When In2PAs in P-4m2 (+1.5% uniaxial strain parallel to [001]) is calculated with r2SCAN, the strain energy per atom is 1.011 meV/atom and the stress along the uniaxial loading direction (positive for tension) is 0.870 GPa.

When YSc4N5 in C2/m (biaxial ε_∥ = -3%, (010) plane) is calculated with PET-OMAD-S (machine-learned potential), the strain energy per atom is 30.45 meV/atom and the average in-plane stress (σ_xx + σ_yy)/2 (tensile > 0) is -14.37 GPa.

When ScInN2 in C2/m (+1.5% biaxial strain in the (001) plane) is calculated with MACE-MPA-0 (machine-learned potential), the strain energy per atom is 5.253 meV/atom and the average in-plane stress (σ_xx + σ_yy)/2 (tensile > 0) is 4.460 GPa.

We ran PBEsol on GaBP2 in P3m1 (+1% biaxial strain in the (0001) plane, other dimensions held) and found that its strain energy per atom is 2.542 meV/atom and its average in-plane stress (σ_xx + σ_yy)/2 (tensile > 0) is 2.562 GPa.

When Ga3PAs2 in P3m1 (biaxial ε_∥ = -1.5%, (0001) plane) is calculated with PBE, the strain energy per atom is 5.180 meV/atom and the average in-plane stress (σ_xx + σ_yy)/2 (tensile > 0) is -2.502 GPa.

We ran r2SCAN+D3(BJ) on BiTeCl in P63mc (biaxial ε_∥ = +1.6%, (0001) plane) and found that its strain energy per atom is 2.459 meV/atom and its average in-plane stress (σ_xx + σ_yy)/2 (tensile > 0) is 0.862 GPa.

We ran PBE on MgZn5S6 in Cm (+1% uniaxial strain parallel to [001]) and found that its strain energy per atom is 0.396 meV/atom and its stress along the uniaxial loading direction (positive for tension) is 0.710 GPa.

We ran PET-MAD-S 1.6 (machine-learned potential) on ScPb2SbO6 in Imm2 (biaxial ε_∥ = -2.4%, (100) plane) and found that its strain energy per atom is 12.33 meV/atom and its average in-plane stress (σ_xx + σ_yy)/2 (tensile > 0) is -6.357 GPa.

We ran EAM (force field) on Fe4Ni in Fmmm (biaxial ε_∥ = +2%, (001) plane) and found that its strain energy per atom is 8.483 meV/atom and its average in-plane stress (σ_xx + σ_yy)/2 (tensile > 0) is 5.573 GPa.

When BaTiO2S in Pm (-0.8% uniaxial strain parallel to [010]) is calculated with SevenNet-0 (machine-learned potential), the strain energy per atom is 0.312 meV/atom and the stress along the uniaxial loading direction (positive for tension) is -0.709 GPa.

We ran SevenNet-0 (machine-learned potential) on HfZr3O8 in I-42m (-3.6% biaxial strain in the (001) plane) and found that its strain energy per atom is 47.65 meV/atom and its average in-plane stress (σ_xx + σ_yy)/2 (tensile > 0) is -18.42 GPa.

When Sr2HfTiO6 in Amm2 (biaxial ε_∥ = -1.6%, (001) plane) is calculated with PBEsol, the strain energy per atom is 7.261 meV/atom and the average in-plane stress (σ_xx + σ_yy)/2 (tensile > 0) is -5.482 GPa.

When α-quartz SiO2 in P3121 (-3% biaxial strain in the (0001) plane, other dimensions held) is calculated with PBEsol, the strain energy per atom is 7.334 meV/atom and the average in-plane stress (σ_xx + σ_yy)/2 (tensile > 0) is -2.752 GPa.

We ran GFN1-xTB (tight binding) on SiGe in P-6m2 (biaxial ε_∥ = +0.8%, (10-10) plane) and found that its strain energy per atom is 1.389 meV/atom and its average in-plane stress (σ_xx + σ_yy)/2 (tensile > 0) is 1.192 GPa.

We ran PET-OMat-S (machine-learned potential) on MgB2ZrO6 in R-3 (biaxial ε_∥ = -0.75%, (0001) plane) and found that its strain energy per atom is 1.241 meV/atom and its average in-plane stress (σ_xx + σ_yy)/2 (tensile > 0) is -2.590 GPa.

We ran CHGNet 0.3.0 (machine-learned potential) on CaCu5-type LaCo5 in P6/mmm (-2% biaxial strain in the (0001) plane) and found that its strain energy per atom is 5.631 meV/atom and its average in-plane stress (σ_xx + σ_yy)/2 (tensile > 0) is -3.082 GPa.

We ran PBE on beta-FeB in Pnma ((001) in-plane biaxial strain of +2%, no out-of-plane cell relaxation) (remark: doubtful) and found that its strain energy per atom is 11.79 meV/atom.

We ran PBEsol on CdIn2SnSb4 in Cm (biaxial ε_∥ = +0.75%, (001) plane) and found that its strain energy per atom is 0.757 meV/atom and its average in-plane stress (σ_xx + σ_yy)/2 (tensile > 0) is 0.487 GPa.

When chalcopyrite CuAlS2 in I-42d (+1.5% uniaxial strain along [100]) is calculated with MACE-MPA-0 (machine-learned potential), the strain energy per atom is 0.691 meV/atom and the stress along the uniaxial loading direction (positive for tension) is 0.794 GPa.

When HfTi3Si4 in Pm (+2% uniaxial strain parallel to [010]) is calculated with PET-OMat-S (machine-learned potential), the strain energy per atom is 3.541 meV/atom and the stress along the uniaxial loading direction (positive for tension) is 3.566 GPa.

When MnFe2Ni3 in Pmmm (biaxial ε_∥ = -3.6%, (100) plane) is calculated with MEAM (force field), the strain energy per atom is 31.45 meV/atom and the average in-plane stress (σ_xx + σ_yy)/2 (tensile > 0) is -12.29 GPa.

When HfZr2TiSe8 in P2/m (biaxial ε_∥ = +1%, (100) plane) is calculated with r2SCAN+D3(BJ), the strain energy per atom is 2.025 meV/atom and the average in-plane stress (σ_xx + σ_yy)/2 (tensile > 0) is 1.384 GPa.

When Y2ScInN4 in R3m (+0.75% shear, axes [1-100] and [0001]) is calculated with SevenNet-0+D3(BJ) (machine-learned potential), the strain energy per atom is 0.178 meV/atom and the shear stress is 0.579 GPa.

We ran r2SCAN on Cd5HgSe3Te3 in Cm (-0.5% uniaxial strain parallel to [100]) and found that its strain energy per atom is 0.139 meV/atom and its stress along the uniaxial loading direction (positive for tension) is -0.202 GPa.